DFT results

InSn (P-6m2), Ga_In defect, 1 of 18 replaced by DFT-LDA (remark: doubtful: it includes the strain energy of another functional's geometry) -> energy of substitution 0.2 eV